Calculated properties

Hf₂ZrNbO₈ (No. 25), (001) biaxial strain, ε = +1.6%; PBE (remark: doubtful); density of states within about 0.4 eV of the Fermi level 0.302 states/eV per atom
MgZnO₂ (No. 31); LDA; volume 11.6 Å³ per atom
AlB₂Sb₃ (No. 164); LDA; density of states within about 0.4 eV of the Fermi level 0.365 states/eV per atom
Cd2In3GaO8 (R-3m); PBEsol; mean electron effective mass 0.16 electron masses